Task: estimate the r2SCAN result for $\mathrm{Se_{C}}$ in TaWCN (space group Pmm2) (1/8 substitution) (remark: doubtful: it includes the strain energy of another functional's geometry).
Answer: substitution energy 3.96 eV

Q: What does rVV10 give for $\mathrm{Hf_{Nb}}$ in VTaNbC$_3$ (space group P3m1) (1/4 substitution) (remark: doubtful: it includes the strain energy of another functional's geometry)?
A: The substitution energy is -1.13 eV.

Q: What does PBE give for Si substituting for As in In4As3P (space group P-43m) (1 in 12) (remark: doubtful)?
A: The substitution energy is 1.47 eV.

Q: What does PBE give for $\mathrm{Bi_{Ge}}$ in WGeSi (space group I4mm) (1/9 substitution) (remark: doubtful: it includes the strain energy of another functional's geometry)?
A: The substitution energy is 3.22 eV.

Q: What does PBE give for $\mathrm{F_{O}}$ in dicopper oxide (Cu$_2$O) (space group Pn$\bar{3}$m) (1/8 substitution) (remark: doubtful: it includes the strain energy of another functional's geometry)?
A: The substitution energy is 1.12 eV.

Q: What does PET-OMat-S (machine-learned potential) give for $\mathrm{B_{C}}$ in carborundum (SiC) (space group I$\bar{4}$m2) (+1% (001) epitaxial strain, dopant fraction 1/27)?
A: The substitution energy is 2.01 eV.

Q: What does revPBE give for $\mathrm{Ag_{Pd}}$ in Pd$_2$Al$_3$ (space group C2/m) (-1.5% (11$\bar{2}$0) epitaxial strain, dopant fraction 1/12) (remark: doubtful: it includes the strain energy of another functional's geometry)?
A: The substitution energy is 1.84 eV.

Task: estimate the rev-vdW-DF2 result for $\mathrm{Fe_{Mo}}$ in TiMoS$_4$ (space group P$\bar{6}$m2) (1/4 substitution).
Answer: substitution energy 2.71 eV

Task: estimate the LDA result for $\mathrm{In_{Li}}$ in hexagonal antiperovskite LiBa$_3$N (1/6 substitution) (remark: doubtful: it includes the strain energy of another functional's geometry).
Answer: substitution energy -1.03 eV

Task: estimate the RPBE result for $\mathrm{W_{Nb}}$ in yttrium orthoniobate (YNbO$_4$) (space group P2/c) (1/4 substitution) (remark: doubtful: it includes the strain energy of another functional's geometry).
Answer: substitution energy 2.88 eV

Q: What does PET-MAD-S 1.6 (machine-learned potential) give for $\mathrm{Sn_{Ga}}$ in Ga$_3$Al$_3$As$_3$SbP$_2$ (space group P31m) (1/9 substitution)?
A: The substitution energy is 0.83 eV.

Task: estimate the PET-OMat-S (machine-learned potential) result for $\mathrm{Ag_{Re}}$ in TaRe (space group Cmmm) (1/16 substitution).
Answer: substitution energy 1.74 eV

Q: What does PBEsol+D3 give for $\mathrm{Se_{N}}$ (site 4 of 8) in ordered Si$_{1.5}$Ge$_{1.5}$N$_4$ (space group Cc) (1/16 substitution) (remark: doubtful: it includes the strain energy of another functional's geometry)?
A: The substitution energy is 5.98 eV.

Q: What does MACE-MPA-0 (machine-learned potential) give for Sn substituting for Zr in Zr2N (space group P42/mnm) (1 in 16)?
A: The substitution energy is 2.64 eV.

Q: What does rev-vdW-DF2 give for Au substituting for Ni in Co3NiSi4 (space group R3) (1 in 4) (remark: doubtful: it includes the strain energy of another functional's geometry)?
A: The substitution energy is 2.81 eV.

Task: estimate the PBE result for $\mathrm{Zn_{Al}}$ (5-fold site) in andalusite (Al$_2$SiO$_5$) (1/8 substitution).
Answer: substitution energy 6.06 eV

Q: What does MACE-MPA-0 (machine-learned potential) give for $\mathrm{Nb_{Hf}}$ in cubic Laves phase HfZn$_2$ (1/8 substitution)?
A: The substitution energy is 0.22 eV.

Q: What does PBE+D3(BJ) give for $\mathrm{Sn_{P}}$ in palladium thiophosphate (Pd$_3$P$_2$S$_8$) (space group P$\bar{3}$m1) (1/4 substitution)?
A: The substitution energy is 1.12 eV.

Q: What does PET-OMat-S+D3(BJ) (machine-learned potential) give for $\mathrm{Pb_{Sb}}$ in trigonal antimony(III) iodide (-0.5% (0001) epitaxial strain, dopant fraction 1/8)?
A: The substitution energy is -0.52 eV.

Q: What does PET-MAD-S 1.6 (machine-learned potential) give for $\mathrm{Sb_{Si}}$ (site 2 of 2) in ordered Sn$_{0.25}$Si$_{0.25}$Ge$_{0.5}$ (space group R3m) (1/8 substitution)?
A: The substitution energy is 0.35 eV.

Q: What does PBE give for Sb substituting for Sn in SnSi5Ge6 (space group C2) (1 in 4) (remark: doubtful: it includes the strain energy of another functional's geometry)?
A: The substitution energy is 0.59 eV.

Task: estimate the PBE result for $\mathrm{In_{Ge}}$ (site 1 of 2) in ordered Ge$_{0.3}$Si$_{0.7}$ (space group C2) (1/9 substitution).
Answer: substitution energy 1.29 eV

Q: What does r2SCAN give for Cl substituting for O (site 3 of 3) in Ta2O5 (space group Cmmm) (1 in 20)?
A: The substitution energy is 3.66 eV.

Task: estimate the PET-OMat-S (machine-learned potential) result for $\mathrm{Fe_{Sn}}$ in SnSi$_2$Ge$_3$ (space group P3m1) (1/4 substitution).
Answer: substitution energy 1.01 eV

Task: estimate the LDA result for $\mathrm{Ag_{Ti}}$ in ordered Hf$_{0.5}$Ti$_{0.5}$B$_2$ (space group P6/mmm) (1/4 substitution) (remark: doubtful: it includes the strain energy of another functional's geometry).
Answer: substitution energy 6.75 eV

Q: What does PET-OMat-S (machine-learned potential) give for $\mathrm{Cd_{In}}$ in InGaAlP$_3$ (space group P3m1) (1/4 substitution)?
A: The substitution energy is 0.80 eV.

Q: What does PBEsol give for $\mathrm{P_{N}}$ (site 2 of 6) in ordered Hf$_{1.5}$Zr$_{0.5}$NbN$_3$ (space group P3m1) (1/18 substitution) (remark: doubtful: it includes the strain energy of another functional's geometry)?
A: The substitution energy is 3.18 eV.

Q: What does MACE-MPA-0 (machine-learned potential) give for In substituting for Ga (site 1 of 4) in Ga4TeSe2S (space group P3m1) (1 in 16) (remark: doubtful: it includes the strain energy of another functional's geometry)?
A: The substitution energy is 0.43 eV.

Q: What does LDA give for $\mathrm{Zn_{Li}}$ in hexagonal close-packed metallic lithium (1/36 substitution)?
A: The substitution energy is -0.22 eV.

Task: estimate the PET-OMat-S (machine-learned potential) result for $\mathrm{As_{Se}}$ (next to 3 Mo) in TaMoSe$_4$ (space group P$\bar{6}$m2) (1/16 substitution) (remark: doubtful: it includes the strain energy of another functional's geometry).
Answer: substitution energy 1.22 eV

Task: estimate the SevenNet-l3i5 (machine-learned potential) result for $\mathrm{C_{N}}$ in rock-salt scandium mononitride (space group Fm$\bar{3}$m) (1/16 substitution).
Answer: substitution energy 3.21 eV

Q: What does PET-OMat-S (machine-learned potential) give for $\mathrm{Co_{Cr}}$ in CuAlCr$_4$S$_8$ (space group I$\bar{4}$m2) (1/8 substitution)?
A: The substitution energy is 1.06 eV.